Task: estimate the PET-MAD, harmonic, on a structure that the potential relaxed and DFT didn't result for LiTaH4 (space group I41/amd) (element: H).
Answer: root-mean-square displacement of H along one axis at 298 K by a learned potential 0.125 Å